Computed values

Mg<sub>2</sub>CdZn<sub>3</sub>O<sub>6</sub> [P3m1, no. 156], (0001) in-plane biaxial strain of +3%, no out-of-plane cell relaxation | PBE | computed band gap E<sub>g</sub>: 0.58 eV
GeS (germanium monosulfide), free-standing 2D crystal | PBE+D3(BJ) | computed band gap E<sub>g</sub>: 1.56 eV
CdInAlO<sub>4</sub> [R3m, no. 160], shear strain of +6.75% between the [11-20] and [0001] directions | PBEsol | computed band gap E<sub>g</sub>: 0.80 eV
ordered Si<sub>0.5</sub>Sn<sub>0.5</sub> [P6<sub>3</sub>mc, no. 186] | PBEsol (remark: doubtful: the gap is so narrow that the bands may be crossed or inverted) | computed band gap E<sub>g</sub>: 0.12 eV
KLaTi<sub>2</sub>O<sub>6</sub> [Pmm2, no. 25] | HSE06 | computed band gap E<sub>g</sub>: 3.42 eV
W2S3Se, sheet, +3% uniaxial strain along a shortest lattice vector, other dimensions held | r²SCAN | computed band gap E<sub>g</sub>: 1.83 eV
HfPtS<sub>4</sub> [P2/m, no. 10], +2.4% isotropic strain within the (100) plane | HSE06 | computed band gap E<sub>g</sub>: 1.28 eV
Hf<sub>2</sub>Ti<sub>2</sub>C<sub>3</sub>N [R-3m, no. 166], +2% isotropic strain within the (0001) plane | r²SCAN | computed band gap E<sub>g</sub>: 0.00 eV
ordered AlP<sub>0.375</sub>As<sub>0.625</sub> [Pm, no. 6], [001] axis strained uniaxially by -2.4% | MS2 | computed band gap E<sub>g</sub>: 1.55 eV
WSeTe [P-6m2, no. 187] | GW (G0W0@PBE) | computed band gap E<sub>g</sub>: 0.98 eV
ordered CdSn<sub>0.5</sub>Si<sub>0.5</sub>O<sub>3</sub> [R3, no. 146], -3.6% isotropic strain within the (10-10) plane | r²SCAN | computed band gap E<sub>g</sub>: 2.37 eV
ordered Ge<sub>0.5</sub>Sn<sub>0.5</sub>O<sub>2</sub> [Cmmm, no. 65] | HSE06 | computed band gap E<sub>g</sub>: 2.78 eV
KVOTe [Pmm2, no. 25] | r²SCAN | computed band gap E<sub>g</sub>: 0.00 eV
TaAsCl, free-standing 2D crystal, uniaxial strain of +0.8% parallel to the shortest primitive vector | PBE | computed band gap E<sub>g</sub>: 0.00 eV
Si<sub>2</sub>CGe [P-6m2, no. 187], P = 4 GPa | LDA | computed band gap E<sub>g</sub>: 0.00 eV
Ga<sub>5</sub>AlP<sub>6</sub> [P3m1, no. 156] | PBEsol | computed band gap E<sub>g</sub>: 1.51 eV
Pb2HfSnO6 [C2/m] | r²SCAN | computed band gap E<sub>g</sub>: 2.83 eV
ordered GeZr<sub>0.5</sub>Ti<sub>0.5</sub>O<sub>3</sub> [R3m, no. 160] | HSE06 | computed band gap E<sub>g</sub>: 3.59 eV
Ga<sub>5</sub>AlN<sub>5</sub>P [P3m1, no. 156], (0001) in-plane biaxial strain of +4.5%, no out-of-plane cell relaxation | PBE | computed band gap E<sub>g</sub>: 0.00 eV
ordered Ba<sub>0.5</sub>Sr<sub>0.5</sub>ZrO<sub>3</sub> [Imm2, no. 44] | HSE06@PBE | computed band gap E<sub>g</sub>: 5.31 eV
Al<sub>2</sub>NP [P-6m2, no. 187] | HSEsol (remark: doubtful: the step to a band edge, which was taken from another method's bands, may not hold here) | computed band gap E<sub>g</sub>: 0.00 eV
ordered Ga<sub>1.5</sub>Al<sub>0.5</sub>BP<sub>3</sub> [P-6m2, no. 187] | HSE06 | computed band gap E<sub>g</sub>: 0.00 eV
Ni3Ag3Sn2 [P4mm], +3% shear strain between [110] and [001] | vdW-DF-cx | computed band gap E<sub>g</sub>: 0.00 eV
Ta<sub>2</sub>O<sub>5</sub> (tantala) [Cmmm, no. 65] | HSE06@PBE | computed band gap E<sub>g</sub>: 3.98 eV [observed: Ta2O5 (phase not stated): band gap = 4.0 eV]